Computed values

V6ReOs (P4/mmm, tetragonal), Os-189 Mossbauer data / r2SCAN / Os Mössbauer isomer shift with respect to the ¹⁸⁹Ir source: -1.87 mm/s
ThOs2Ge2 (I4/mmm, tetragonal), Os-189 Mossbauer data / r2SCAN / Os Mössbauer isomer shift with respect to the ¹⁸⁹Ir source: 0.63 mm/s
Rb3OsH7 (Fmm2, orthorhombic), Os-189 Mossbauer data / r2SCAN / Os Mössbauer isomer shift with respect to the ¹⁸⁹Ir source: 0.10 mm/s
Zr3OsCu (Cmcm, orthorhombic), Os-189 Mossbauer data / r2SCAN / Os Mössbauer isomer shift with respect to the ¹⁸⁹Ir source: -1.96 mm/s
C14H12Cl2N2O2Os (C2/c, monoclinic), Os-189 Mossbauer data / r2SCAN+rVV10 / Os Mössbauer isomer shift with respect to the ¹⁸⁹Ir source: 0.25 mm/s
ZrTaOs (Imma, orthorhombic), Os-189 Mossbauer data / r2SCAN / Os Mössbauer isomer shift with respect to the ¹⁸⁹Ir source: -1.41 mm/s
Sr4FeOsO8 (Cmmm, orthorhombic), Os-189 Mossbauer data / r2SCAN / Os Mössbauer isomer shift with respect to the ¹⁸⁹Ir source: -0.20 mm/s
LaOs4As12 (Im-3), 189Os Mössbauer spectrum / r2SCAN / Os Mössbauer isomer shift with respect to the ¹⁸⁹Ir source: 0.47 mm/s
Hg3OsF6 (C2/m), 189Os Mössbauer spectrum / r2SCAN+rVV10 / Os Mössbauer isomer shift with respect to the ¹⁸⁹Ir source: 0.26 mm/s
Fr4OsO4 (I4/m, tetragonal), Os-189 Mossbauer data / r2SCAN+rVV10 / Os Mössbauer isomer shift with respect to the ¹⁸⁹Ir source: -1.72 mm/s
Li3Mg2OsO6 (C2/m, monoclinic), Os-189 Mossbauer data / r2SCAN / Os Mössbauer isomer shift with respect to the ¹⁸⁹Ir source: -0.18 mm/s
Cs4Pr6OsI13 (C2/m, monoclinic), Os-189 Mossbauer data / r2SCAN+rVV10 / Os Mössbauer isomer shift with respect to the ¹⁸⁹Ir source: -2.86 mm/s
OsBr2F2 (Cmmm), 189Os Mössbauer spectrum / r2SCAN+rVV10 / Os Mössbauer isomer shift with respect to the ¹⁸⁹Ir source: 0.70 mm/s
Sr2CrOsO6 (R-3), 189Os Mössbauer spectrum / r2SCAN / Os Mössbauer isomer shift with respect to the ¹⁸⁹Ir source: 0.10 mm/s
Li4ScOsO6 (C2, monoclinic), Os-189 Mossbauer data / r2SCAN / Os Mössbauer isomer shift with respect to the ¹⁸⁹Ir source: -0.09 mm/s
RbNaOsO4 (I-4, tetragonal), Os-189 Mossbauer data / r2SCAN / Os Mössbauer isomer shift with respect to the ¹⁸⁹Ir source: -3.46 mm/s
AcOsH5 (Cmcm, orthorhombic), Os-189 Mossbauer data / r2SCAN / Os Mössbauer isomer shift with respect to the ¹⁸⁹Ir source: 0.54 mm/s
K3BiOs2O9 (P-3m1, trigonal), Os-189 Mossbauer data / r2SCAN / Os Mössbauer isomer shift with respect to the ¹⁸⁹Ir source: -0.71 mm/s
CeOs4As12 (Im-3, cubic), Os-189 Mossbauer data / r2SCAN / Os Mössbauer isomer shift with respect to the ¹⁸⁹Ir source: 0.46 mm/s
NaTlOsF6 (P312, trigonal), Os-189 Mossbauer data / r2SCAN / Os Mössbauer isomer shift with respect to the ¹⁸⁹Ir source: 1.54 mm/s
Ca2AlOsO6 (P21/c, monoclinic), Os-189 Mossbauer data / r2SCAN / Os Mössbauer isomer shift with respect to the ¹⁸⁹Ir source: 0.00 mm/s
HgOsBr6 (C2/c, monoclinic), Os-189 Mossbauer data / r2SCAN+rVV10 / Os Mössbauer isomer shift with respect to the ¹⁸⁹Ir source: 0.94 mm/s
KOs(PO4)2 (R-3, rhombohedral), Os-189 Mossbauer data / r2SCAN / Os Mössbauer isomer shift with respect to the ¹⁸⁹Ir source: 0.25 mm/s
Ba2SrOs3O12 (R-3m), 189Os Mössbauer spectrum / r2SCAN / Os Mössbauer isomer shift with respect to the ¹⁸⁹Ir source: -0.98 mm/s
LiVOsSi (F-43m, cubic), Os-189 Mossbauer data / r2SCAN / Os Mössbauer isomer shift with respect to the ¹⁸⁹Ir source: -0.86 mm/s / quadrupolar coupling constant at the Os nucleus: 0.00 mm/s
CaBiOsO6 (P-31c, trigonal), Os-189 Mossbauer data / r2SCAN / Os Mössbauer isomer shift with respect to the ¹⁸⁹Ir source: -1.38 mm/s
HoOsB2 (Pnma, orthorhombic), Os-189 Mossbauer data / r2SCAN / Os Mössbauer isomer shift with respect to the ¹⁸⁹Ir source: -0.05 mm/s
CdOsBr6 (C2/m, monoclinic), Os-189 Mossbauer data / r2SCAN+rVV10 / Os Mössbauer isomer shift with respect to the ¹⁸⁹Ir source: 1.05 mm/s
Li4TiOsO6 (C2), 189Os Mössbauer spectrum / r2SCAN / Os Mössbauer isomer shift with respect to the ¹⁸⁹Ir source: 0.55 mm/s
SrOsO4 (Pbcm, orthorhombic), Os-189 Mossbauer data / r2SCAN / Os Mössbauer isomer shift with respect to the ¹⁸⁹Ir source: -0.64 mm/s
GdOs2GeSi (I4mm), 189Os Mössbauer spectrum / r2SCAN / Os Mössbauer isomer shift with respect to the ¹⁸⁹Ir source: 0.43 mm/s
OsTe2 (Pnnm, orthorhombic), Os-189 Mossbauer data / r2SCAN / Os Mössbauer isomer shift with respect to the ¹⁸⁹Ir source: 0.97 mm/s